compound & case & functional & remark & log10 of the equilibrium fractional coverage of the molecular (non-dissociated) precursor state at 250 °C, ignoring its reactions \\
\hline
non-crystalline SiO2 with 4.1 surface OH groups per square nanometer & (2,4-dimethylpentadienyl)(ethylcyclopentadienyl)ruthenium adsorbed on a full inhibitor layer of acetic acid (bound by AcOH + OH* → C2H3O2* + H2O; 3.4 per nm²), cell footprint 1.45 nm², gas pressure set to 10 Pa & transition-state theory on ωB97M-V//r2SCAN+rVV10 & not checked against measurements; crowded by its periodic images; one patch of a glass that a learned potential made; the slab has a lower form; with estimated vibrations & -7.5 \\
bare W(110) slab & bis(tert-butylimido)bis(dimethylamido)molybdenum adsorbed on a full inhibitor layer of acetylacetone (enol) (bound by Hacac → C5H7O2* + ½ H2; 2.7 per nm²), less one molecule per cell,, cell footprint 1.48 nm², gas pressure set to 10 Pa & transition-state theory on r2SCAN+rVV10 & not checked against measurements; the inhibitors move aside, over an unknown barrier; with estimated vibrations & -10.2 \\
a-Si3N4 with 4.3 NH2/nm² and 4.3 NH/nm² & H2O adsorbed on a full inhibitor layer of acetic acid (bound by AcOH + NH2* → C2H3O2* + NH3; 4.3 per nm²), cell footprint 1.16 nm², gas pressure set to 10 Pa & transition-state theory on r2SCAN+rVV10 & this method missed its lab check on layers' densities and losses; one patch of a glass that a learned potential made; the slab has a lower form & -6.1 \\
bare Ru(0001) & (1-ethyl-1,4-cyclohexadiene)(ethylbenzene)ruthenium adsorbed on a full inhibitor layer of 3-hexyne (bound by hexyne → C6H9* + ½ H2; 3.2 per nm²), 1.57 nm² cell, gas at 10 Pa & transition-state theory on rev-vdW-DF2//r2SCAN+rVV10 & not checked against measurements; with estimated vibrations & -9.6 \\